DFT results

| Formula | System | Method | Remark | Result |
|---|---|---|---|---|
| non-crystalline In–Ga–Zn oxide with [In]:[Ga]:[Zn] = 10:1:1 | In atom (bonded to 5 O at 1.97 to 2.37 Å), defect-free, quenched sample 5 | HSE06 on r2SCAN geometries | such values missed their lab check, which had only other elements; a learned potential made the glass | C_Q(¹¹⁵In) -398 MHz |
| amorphous In-Ga oxide (In:Ga = 2:1) | In atom (neighbours O at 2.08, 2.16, 2.20 and 2.29 Å; H at 1.73 Å; nearest metal In at 3.26 Å; 1.73 Å from the defect) at two interstitial H from a split H2 (charge 0; as one H on metal and a hydroxyl; the metals nearest to either H are In at 1.7 Å, Ga at 2.5 Å, In at 2.7 Å, In at 2.8 Å and In at 3.0 Å) | HSE06 on r2SCAN geometries | such values missed their lab check, which had only other elements; a learned potential made the glass | C_Q(¹¹⁵In) -480 MHz; EFG asymmetry parameter η 0.34 |
| a-In-Zn-O (cation ratio In:Zn = 1:3) | In atom (bonded to 4 O; to 5 O without the defect; 2.41 Å from the defect) at an O vacancy holding one H (charge +1; as H on metal; the missing O was bonded to 2 In and 2 Zn; nearest metals Zn at 1.9 Å, Zn at 2.2 Å, In at 2.4 Å, In at 2.4 Å and Zn at 3.1 Å) | DFT (r2SCAN) | such values missed their lab check, which had only other elements; a learned potential made the glass | C_Q(¹¹⁵In) 188 MHz; EFG asymmetry parameter η 0.61 |
| a-In-Zn-O (cation ratio In:Zn = 1:5) | In atom (bonded to 5 O; 3.04 Å from the defect) at interstitial H (charge -1; as a hydroxyl; nearest metals Zn at 2.4 Å, Zn at 2.4 Å, Zn at 2.7 Å, Zn at 2.7 Å and Zn at 3.0 Å) | LAK on r2SCAN geometries | such values missed their lab check, which had only other elements; a learned potential made the glass; it may ionize in a larger cell; metals trap two of the electrons, and in HSE06 such forms are almost never as stable as charge +1; includes a lasting rearrangement of the glass | C_Q(¹¹⁵In) -173 MHz |
| non-crystalline In–Ga–Zn oxide with [In]:[Ga]:[Zn] = 4:1:1 | In atom (bonded to 6 O; 2.69 Å from the defect) at interstitial H (charge +1; as a hydroxyl; nearest metals Ga at 2.3 Å, Ga at 2.6 Å, In at 2.7 Å, Zn at 3.2 Å and In at 3.2 Å) | DFT (r2SCAN) | such values missed their lab check, which had only other elements; a learned potential made the glass | C_Q(¹¹⁵In) 123 MHz; EFG asymmetry parameter η 0.36 |
| amorphous In-Zn oxide (In:Zn = 1:1) | In atom (bonded to 4 O; 3.79 Å from the defect) at an O vacancy holding two H (charge +2; as one H on metal and a hydroxyl; the missing O was bonded to 3 In and 1 Zn; nearest metals Zn at 1.8 Å, In at 2.2 Å, In at 2.3 Å, In at 2.8 Å and In at 3.0 Å) | LAK on r2SCAN geometries | such values missed their lab check, which had only other elements; a learned potential made the glass | C_Q(¹¹⁵In) 310 MHz |
| a-In-Ga-O (cation ratio In:Ga = 1:5) | In atom (bonded to 6 O at 2.11 to 2.23 Å), defect-free, quenched sample 3 | HSE06 on r2SCAN geometries | such values missed their lab check, which had only other elements; a learned potential made the glass | C_Q(¹¹⁵In) -75 MHz |
| non-crystalline In–Ga–Zn oxide with [In]:[Ga]:[Zn] = 2:1:2 | In atom (bonded to 6 O; 3.66 Å from the defect) at an O vacancy holding one H (charge +1; as H on metal; the missing O was bonded to 1 Ga and 3 Zn; nearest metals Zn at 2.0 Å, Zn at 2.2 Å, Ga at 2.3 Å, Zn at 2.7 Å and Zn at 3.3 Å) | HSE06 on r2SCAN geometries | such values missed their lab check, which had only other elements; a learned potential made the glass | C_Q(¹¹⁵In) 206 MHz |
| amorphous InGaZnO4 (cooled at 3 K/ps) | In atom (bonded to 5 O; 2.67 Å from the defect) at interstitial H (charge +1; as a hydroxyl; nearest metals Ga at 2.2 Å, Zn at 2.4 Å, Zn at 2.4 Å, Zn at 2.5 Å and In at 2.7 Å) | LAK on r2SCAN geometries | such values missed their lab check, which had only other elements; a learned potential made the glass | C_Q(¹¹⁵In) -212 MHz |
| amorphous In-Ga-Zn oxide (In:Ga:Zn = 2:3:1) | In atom (bonded to 5 O and 1 H; to 7 O without the defect; 1.92 Å from the defect) at an O vacancy holding one H (charge +1; as H on metal; the missing O was bonded to 2 In and 2 Ga; nearest metals In at 2.1 Å, Ga at 2.2 Å, Ga at 2.4 Å, In at 2.5 Å and Zn at 2.9 Å) | HSE06 on r2SCAN geometries | such values missed their lab check, which had only other elements; a learned potential made the glass | C_Q(¹¹⁵In) -157 MHz |
| a-In-Zn-O (cation ratio In:Zn = 5:1) | In atom (bonded to 6 O at 2.12 to 2.59 Å), defect-free, quenched sample 5 | HSE06 on r2SCAN geometries | such values missed their lab check, which had only other elements; a learned potential made the glass | C_Q(¹¹⁵In) 156 MHz |
| non-crystalline In–Ga–Zn oxide with [In]:[Ga]:[Zn] = 1:2:1 | In atom (bonded to 6 O; 3.18 Å from the defect) at an O vacancy with one H 3.9 Å away (charge -1; as H on metal; the missing O was bonded to 1 In, 2 Ga and 1 Zn; the metals nearest to the vacant site are Ga at 1.8 Å, In at 2.0 Å, In at 2.2 Å, Zn at 2.5 Å and In at 3.2 Å) | LAK on r2SCAN geometries | such values missed their lab check, which had only other elements; a learned potential made the glass; the structure isn't a minimum in HSE06; metals trap two of the electrons, and in HSE06 such forms are almost never as stable as charge +1 | C_Q(¹¹⁵In) -262 MHz |
| a-In-Ga-O (cation ratio In:Ga = 1:2) | In atom (bonded to 6 O at 2.08 to 2.39 Å), defect-free, quenched sample 6 | DFT (r2SCAN) | such values missed their lab check, which had only other elements; a learned potential made the glass | C_Q(¹¹⁵In) 227 MHz; EFG asymmetry parameter η 0.56 |
| a-In-Zn-O (cation ratio In:Zn = 2:1) | In atom (bonded to 5 O; 2.50 Å from the defect) at an O vacancy holding one H (charge +1; as H on metal; the missing O was bonded to 3 In; nearest metals In at 2.1 Å, In at 2.2 Å, In at 2.5 Å, Zn at 3.1 Å and Zn at 3.1 Å) | HSE06 on r2SCAN geometries | such values missed their lab check, which had only other elements; a learned potential made the glass | C_Q(¹¹⁵In) 217 MHz |
| glassy In2O3 | In atom (bonded to 5 O; 3.86 Å from the defect) at an O vacancy holding one H (charge +1; as H on metal; the missing O was bonded to 4 In; nearest metals In at 2.2 Å, In at 2.3 Å, In at 2.3 Å, In at 2.6 Å and In at 3.9 Å) | DFT (r2SCAN) | such values missed their lab check, which had only other elements; a learned potential made the glass | C_Q(¹¹⁵In) -195 MHz; EFG asymmetry parameter η 0.45 |
| non-crystalline In–Ga–Zn oxide with [In]:[Ga]:[Zn] = 4:2:3 | In atom (bonded to 5 O; to 6 O without the defect; 2.75 Å from the defect) at an O vacancy holding one H (charge -1; as H on metal; the missing O was bonded to 3 In and 1 Zn; nearest metals In at 2.0 Å, In at 2.0 Å, Zn at 2.3 Å, In at 2.7 Å and Zn at 3.2 Å) | HSE06 on r2SCAN geometries | such values missed their lab check, which had only other elements; a learned potential made the glass; it may ionize in a larger cell; metals trap two of the electrons, and in HSE06 such forms are almost never as stable as charge +1 | C_Q(¹¹⁵In) -169 MHz |
| amorphous In-Ga-Zn oxide (In:Ga:Zn = 3:1:2) | In atom (bonded to 6 O; 3.77 Å from the defect) at an O vacancy (charge +2; the missing O was bonded to 1 In, 1 Ga and 1 Zn; nearest metals Zn at 1.8 Å, Ga at 2.0 Å, In at 2.6 Å, In at 3.3 Å and In at 3.4 Å) | DFT (r2SCAN) | such values missed their lab check, which had only other elements; a learned potential made the glass; the structure isn't a minimum in HSE06 | C_Q(¹¹⁵In) 219 MHz; EFG asymmetry parameter η 0.50 |
| amorphous In-Ga-Zn oxide (In:Ga:Zn = 3:2:1) | In atom (bonded to 6 O at 2.11 to 2.52 Å), defect-free, quenched sample 3 | DFT (r2SCAN) | such values missed their lab check, which had only other elements; a learned potential made the glass | C_Q(¹¹⁵In) 195 MHz; EFG asymmetry parameter η 0.46 |
| a-In-Ga-O (cation ratio In:Ga = 1:1) | In atom (with a share of the trapped electrons; neighbours O at 2.12, 2.16, 2.19, 2.34 and 2.38 Å; nearest metal In at 2.77 Å; 2.69 Å from the defect) at interstitial H (charge -1; as a hydroxyl; nearest metals Ga at 2.5 Å, In at 2.5 Å, In at 2.7 Å, In at 2.7 Å and In at 2.8 Å) | DFT (r2SCAN) | such values missed their lab check, which had only other elements; a learned potential made the glass; it may ionize in a larger cell; metals trap two of the electrons, and in HSE06 such forms are almost never as stable as charge +1; includes a lasting rearrangement of the glass | C_Q(¹¹⁵In) -250 MHz; EFG asymmetry parameter η 0.46 |
| a-In-Ga-O (cation ratio In:Ga = 3:1) | In atom (bonded to 6 O; 3.75 Å from the defect) at an O vacancy holding one H (charge +1; as H on metal; the missing O was bonded to 4 In; nearest metals In at 2.0 Å, In at 2.2 Å, In at 2.4 Å, In at 2.6 Å and In at 3.3 Å) | HSE06 on r2SCAN geometries | such values missed their lab check, which had only other elements; a learned potential made the glass | C_Q(¹¹⁵In) 189 MHz |
| non-crystalline In–Ga–Zn oxide with [In]:[Ga]:[Zn] = 2:1:1 | In atom (bonded to 6 O at 2.08 to 2.28 Å), defect-free, quenched sample 8 | HSE06 on r2SCAN geometries | such values missed their lab check, which had only other elements; a learned potential made the glass | C_Q(¹¹⁵In) 111 MHz |
| a-In-Zn-O (cation ratio In:Zn = 1:2) | In atom (with a share of the trapped electrons; neighbours O at 2.13, 2.16, 2.16, 2.22 and 2.25 Å; nearest metal Zn at 2.88 Å; 2.53 Å from the defect) at interstitial H (charge -1; as a hydroxyl; nearest metals Zn at 2.4 Å, In at 2.5 Å, Zn at 2.6 Å, In at 2.7 Å and Zn at 2.7 Å) | HSE06 on r2SCAN geometries | such values missed their lab check, which had only other elements; a learned potential made the glass; it may ionize in a larger cell; metals trap two of the electrons, and in HSE06 such forms are almost never as stable as charge +1; the sign means little, as η is near 1 | C_Q(¹¹⁵In) -120 MHz; EFG asymmetry parameter η 0.84 |
| amorphous In-Ga-Zn oxide (In:Ga:Zn = 5:1:3) | In atom (bonded to 5 O; to 4 O without the defect; 3.64 Å from the defect) at an O vacancy (charge 0; the missing O was bonded to 4 In; nearest metals In at 1.8 Å, In at 1.9 Å, In at 1.9 Å, In at 3.6 Å and In at 3.7 Å) | DFT (r2SCAN) | such values missed their lab check, which had only other elements; a learned potential made the glass; the sign means little, as η is near 1 | C_Q(¹¹⁵In) 198 MHz; EFG asymmetry parameter η 0.94 |
| amorphous In-Ga-Zn oxide (In:Ga:Zn = 1:3:6) | In atom (bonded to 5 O; 3.01 Å from the defect) at an O vacancy holding one H (charge +1; as H on metal; the missing O was bonded to 3 In and 1 Zn; nearest metals In at 2.2 Å, In at 2.5 Å, Zn at 2.5 Å, In at 2.5 Å and In at 3.0 Å) | DFT (r2SCAN) | such values missed their lab check, which had only other elements; a learned potential made the glass | C_Q(¹¹⁵In) -184 MHz; EFG asymmetry parameter η 0.65 |
| non-crystalline In–Ga–Zn oxide with [In]:[Ga]:[Zn] = 3:1:1 | In atom (bonded to 5 O; 3.75 Å from the defect) at interstitial H (charge +1; as a hydroxyl; nearest metals Ga at 2.4 Å, Zn at 2.4 Å, Zn at 2.7 Å, In at 3.0 Å and In at 3.2 Å) | LAK on r2SCAN geometries | such values missed their lab check, which had only other elements; a learned potential made the glass | C_Q(¹¹⁵In) -135 MHz |
| non-crystalline In–Ga–Zn oxide with [In]:[Ga]:[Zn] = 1:3:2 | In atom (neighbours O at 2.03, 2.07, 2.19, 2.22 and 2.27 Å; nearest metal Ga at 3.05 Å; 2.29 Å from the defect) at an O vacancy (charge +2; the missing O was bonded to 2 In, 1 Ga and 1 Zn; nearest metals Zn at 2.2 Å, In at 2.3 Å, In at 2.3 Å, Ga at 2.9 Å and Ga at 3.2 Å) | DFT (r2SCAN) | such values missed their lab check, which had only other elements; a learned potential made the glass | C_Q(¹¹⁵In) -119 MHz; EFG asymmetry parameter η 0.46 |
| non-crystalline In–Ga–Zn oxide with [In]:[Ga]:[Zn] = 5:1:6 | In atom (bonded to 6 O; 3.70 Å from the defect) at an O vacancy (charge 0; the missing O was bonded to 1 In, 1 Ga and 2 Zn; nearest metals Ga at 1.4 Å, Zn at 1.6 Å, Zn at 1.7 Å, In at 2.7 Å and Zn at 3.3 Å) | LAK on r2SCAN geometries | such values missed their lab check, which had only other elements; a learned potential made the glass | C_Q(¹¹⁵In) 247 MHz |
| non-crystalline In–Ga–Zn oxide with [In]:[Ga]:[Zn] = 2:1:3 | In atom (bonded to 6 O; 3.78 Å from the defect) at an O vacancy (charge +2; the missing O was bonded to 2 In and 2 Zn; nearest metals Zn at 2.1 Å, In at 2.3 Å, In at 2.3 Å, Zn at 2.4 Å and Zn at 3.5 Å) | DFT (r2SCAN) | such values missed their lab check, which had only other elements; a learned potential made the glass | C_Q(¹¹⁵In) 360 MHz; EFG asymmetry parameter η 0.33 |
| amorphous In-Ga-Zn oxide (In:Ga:Zn = 1:1:2) | In atom (bonded to 4 O; 3.88 Å from the defect) at interstitial H (charge +1; as a hydroxyl; nearest metals Zn at 2.3 Å, Zn at 2.4 Å, Ga at 2.8 Å, Zn at 3.1 Å and Ga at 3.2 Å) | HSE06 on r2SCAN geometries | such values missed their lab check, which had only other elements; a learned potential made the glass; the sign means little, as η is near 1 | C_Q(¹¹⁵In) -188 MHz |